First-principles data

When Cu2CdTe3O8Cl2 (space group P2/c) is calculated with r2SCAN+rVV10, the hole DOS effective mass is 4.7 m_e, the effective density of states at the valence band edge at 300 K is 2.6e+20 cm^-3 and the ΔE to next VB (same spin) is 0.10 eV. When KLiPbS2 (space group C2/m) is calculated with r2SCAN+rVV10, the hole DOS effective mass is 5.4 m_e, the effective density of states at the valence band edge at 300 K is 3.2e+20 cm^-3 and the ΔE(VB1–VB2) is 0.11 eV. When ZnSeBr (space group P2/m) is calculated with r2SCAN+rVV10, the hole DOS effective mass is 1.2 m_e, the effective density of states at the valence band edge at 300 K is 3.2e+19 cm^-3 and the ΔE(VB1–VB2) is 0.78 eV. We ran r2SCAN+U+rVV10 on CuCoCl3 (space group C2/m) and found that its hole DOS effective mass is 6.8 m_e, its effective density of states at the valence band edge at 300 K is 4.4e+20 cm^-3 and its ΔE to next VB (same spin) is 0.00 eV. We ran r2SCAN+rVV10 on HgSb2Se2Cl2 (space group C2/m) and found that its hole DOS effective mass is 0.74 m_e, its effective density of states at the valence band edge at 300 K is 1.6e+19 cm^-3 and its ΔE(VB1–VB2) is 0.30 eV. We ran r2SCAN+rVV10 on MgCdCl4 (space group C2/m) and found that its hole DOS effective mass is 6.2 m_e, its effective density of states at the valence band edge at 300 K is 3.8e+20 cm^-3 and its ΔE(VB1–VB2) is 0.00 eV. We ran r2SCAN+rVV10 on AsO2 (space group P21/m) and found that its hole DOS effective mass is 2.7 m_e, its effective density of states at the valence band edge at 300 K is 1.1e+20 cm^-3 and its ΔE(VB1–VB2) is 0.00 eV. We ran r2SCAN+rVV10 on AuAsTe (space group Pca21) and found that its hole DOS effective mass is 0.84 m_e, its effective density of states at the valence band edge at 300 K is 1.9e+19 cm^-3 and its ΔE(VB1–VB2) is 0.25 eV. When CdSnCl4 (space group P2/m) is calculated with r2SCAN+rVV10, the hole DOS effective mass is 3.9 m_e, the effective density of states at the valence band edge at 300 K is 1.9e+20 cm^-3 and the ΔE(VB1–VB2) is 1.38 eV. We ran r2SCAN+rVV10 on Li2H4TeO6 (space group C2/c) and found that its hole DOS effective mass is 9.7 m_e, its effective density of states at the valence band edge at 300 K is 7.6e+20 cm^-3 and its ΔE(VB1–VB2) is 0.00 eV. We ran r2SCAN+rVV10 on C6H5AgN2O2S (space group P212121) and found that its hole DOS effective mass is 14 m_e, its effective density of states at the valence band edge at 300 K is 1.4e+21 cm^-3 and its ΔE(VB1–VB2) is 0.00 eV. We ran r2SCAN+rVV10 on CaSc2I6 (space group P-1) and found that its hole DOS effective mass is 7.6 m_e, its effective density of states at the valence band edge at 300 K is 5.2e+20 cm^-3 and its ΔE to next VB (same spin) is 0.11 eV. When Sc2IBr3 (space group C2/m) is calculated with r2SCAN+rVV10, the hole DOS effective mass is 3.4 m_e, the effective density of states at the valence band edge at 300 K is 1.6e+20 cm^-3 and the ΔE to next VB (same spin) is 0.09 eV. We ran r2SCAN+rVV10 on MgIn2Se4 (space group P-1) and found that its hole DOS effective mass is 5.5 m_e, its effective density of states at the valence band edge at 300 K is 3.3e+20 cm^-3 and its ΔE(VB1–VB2) is 0.00 eV. We ran r2SCAN+rVV10 on Ba4In2O7 (space group Cmcm) and found that its hole DOS effective mass is 10 m_e, its effective density of states at the valence band edge at 300 K is 8e+20 cm^-3 and its ΔE(VB1–VB2) is 0.00 eV. When CdC10N2H8I2 (space group Cmmm) is calculated with r2SCAN+rVV10, the hole DOS effective mass is 2.4 m_e, the effective density of states at the valence band edge at 300 K is 9.6e+19 cm^-3 and the ΔE(VB1–VB2) is 0.51 eV.